Computed values

With LDA, we obtain for AgCu2Ir (space group P4/mmm) (external pressure of 5 GPa) a frequency of the lowest Γ-point optical mode (negative values denote imaginary frequencies) of 106.9 1/cm.
Calculations on half-Heusler GePtTi (+2% uniaxial deformation along [001], cell otherwise fixed) with HSE06 yield a frequency of the lowest Γ-point optical mode (negative values denote imaginary frequencies) of 194.2 1/cm.
With r2SCAN, we obtain for Al4Cu4Mo3V (space group I4mm) (external pressure of 4 GPa) a frequency of the lowest Γ-point optical mode (negative values denote imaginary frequencies) of 17.49 1/cm.
Calculations on Al3As3GaSb (space group R3m) with GFN1-xTB (tight binding) yield a frequency of the lowest Γ-point optical mode (negative values denote imaginary frequencies) of 25.53 1/cm.
Calculations on Na2MoO2S2 (space group C2/c) with HSE06 yield a frequency of the lowest Γ-point optical mode (negative values denote imaginary frequencies) of 49.46 1/cm.
With r2SCAN, we obtain for Hg2SeTe (space group Pmn21) a frequency of the lowest Γ-point optical mode (negative values denote imaginary frequencies) of 12.66 1/cm, a directionally averaged lattice thermal conductivity κ_L at 300 K of 0.519 W/m-K and a κ_l,avg (300 K, no isotope scattering) of 0.519 W/m-K.
With PBEsol, we obtain for BrNaO6Ra2 (space group Fm-3m) (-1% (001) biaxial strain) a frequency of the lowest Γ-point optical mode (negative values denote imaginary frequencies) of 91.02 1/cm.
Calculations on Nb4Zr (space group C2/m) with HSEsol yield a frequency of the lowest Γ-point optical mode (negative values denote imaginary frequencies) of -44.95 1/cm.
With PET-OMat-S (machine-learned potential), we obtain for Nb2Ta3 (space group I4/mmm) a frequency of the lowest Γ-point optical mode (negative values denote imaginary frequencies) of 54.93 1/cm.
With r2SCAN, we obtain for CuF2Li4N (space group Immm) a frequency of the lowest Γ-point optical mode (negative values denote imaginary frequencies) of -145.5 1/cm.
With rVV10, we obtain for Sr2H4SeS3 (space group Cm) (-2% uniaxial strain along [001]) a frequency of the lowest Γ-point optical mode (negative values denote imaginary frequencies) of 22.42 1/cm.
With PBEsol, we obtain for AgInZr (space group P63/mmc) a frequency of the lowest Γ-point optical mode (negative values denote imaginary frequencies) of 60.56 1/cm.
With PBEsol, we obtain for low cristobalite (silicon dioxide) (+1% (001) biaxial strain) a frequency of the lowest Γ-point optical mode (negative values denote imaginary frequencies) of 38.43 1/cm.
Calculations on GeS (space group P3m1) with rVV10 yield a frequency of the lowest Γ-point optical mode (negative values denote imaginary frequencies) of 212.6 1/cm.
With PBEsol, we obtain for CGe5Sn2 (space group Cmm2) a frequency of the lowest Γ-point optical mode (negative values denote imaginary frequencies) of 57.57 1/cm.
With PET-MAD-S 1.6 (machine-learned potential), we obtain for NbSn2 (space group I4/mcm) a frequency of the lowest Γ-point optical mode (negative values denote imaginary frequencies) of 72.08 1/cm.
With r2SCAN, we obtain for Pb4S3Se2Zn (space group I4mm) a frequency of the lowest Γ-point optical mode (negative values denote imaginary frequencies) of -114.6 1/cm.
Calculations on BaSe5Y2Zn (space group I4/mcm) with PBEsol yield a frequency of the lowest Γ-point optical mode (negative values denote imaginary frequencies) of 57.13 1/cm.
With r2SCAN, we obtain for BrH4IRb6 (space group C2/m) (fixed Cs6H4IBr cell) a frequency of the lowest Γ-point optical mode (negative values denote imaginary frequencies) of 24.89 1/cm, an ε_∞ (isotropic average) of 2.484 and an isotropically averaged refractive index n(λ → ∞) of 1.576.
With PET-OMat-S (machine-learned potential), we obtain for Au2BaIn (space group R-3m) a frequency of the lowest Γ-point optical mode (negative values denote imaginary frequencies) of 55.53 1/cm.
With HSE03, we obtain for Pd2In3 (space group P-3m1) (-2.4% biaxial strain in the (0001) plane, other dimensions held) a frequency of the lowest Γ-point optical mode (negative values denote imaginary frequencies) of 95.63 1/cm.
With PET-OMAD-S (machine-learned potential), we obtain for BiCa2P2SbSr2Zn2 (space group Cm) a frequency of the lowest Γ-point optical mode (negative values denote imaginary frequencies) of 39.23 1/cm.
With PBEsol, we obtain for BaO6TiW (space group P312) a frequency of the lowest Γ-point optical mode (negative values denote imaginary frequencies) of -101.1 1/cm, an ε_∞ (isotropic average) of 4.545, an isotropically averaged refractive index n(λ → ∞) of 2.132 and a double refraction (n_e − n_o) of -0.356.
Calculations on Heusler TiCo2Al (space group Fm-3m) (+2% uniaxial strain along [110]) with PBEsol yield a frequency of the lowest Γ-point optical mode (negative values denote imaginary frequencies) of 212.0 1/cm.